Crystal, Space group, Functional, Formation energy [eV/atom], experiment
strontium azide, Fddd, r2SCAN, -0.23, formation enthalpy = 1.7 kcal/mol
Be8CrGe3P16Si4, I-4, r2SCAN, -0.36, -
MoS2Se2Ta, P-6m2, r2SCAN+D4, -0.99, -
As3Ga4P, P-43m, r2SCAN, -0.47, -
Cu4KS4, P-3m1, r2SCAN, -0.49, -
AsSiTe2Ti2, P-4m2, r2SCAN, -0.70, -
BeCd4Te5, I-4, r2SCAN+rVV10, -0.50, -
C4Ta3Zr, R-3m, r2SCAN, -0.79, -
Al35As18P18Si, Pm, r2SCANh, -0.68, -
CeCoSb2, P4/nmm, r2SCAN, -0.69, -
Ba4FeO8Ta, Cmmm, r2SCAN, -2.91, -
Dy12Ge5S28, P1, r2SCAN+rVV10, -1.76, -
cubic inverse perovskite Ca3GeO, -, r2SCAN, -1.74, -
Ge2P2S6, Pc, r2SCAN+rVV10, -0.29, -
N27Sc18VY8, C2/m, r2SCANh, -2.04, -
Hf2N3Sc, P-3m1, revTPSS, -1.95, -